W (space group Im-3m), [1-10]-oriented step edge on the (110) face, unreconstructed, one layer high, from the vicinal (7 7 -2) surface with terraces 11.1 Å wide by PBEsol (remark: such dipoles came out smaller than the few measured ones) -> step-edge dipole p_step per unit cell along the step (positive if the work function drops) 0.379 D
RuAl (space group Pm-3m), step along [1-11] on the (110) surface, unreconstructed, one layer high, from the vicinal (3 2 -1) surface with terraces 6.1 Å wide by RPBE on rescaled PBEsol geometries (remark: such dipoles came out smaller than the few measured ones) -> step-edge dipole p_step per unit cell along the step (positive if the work function drops) 0.092 D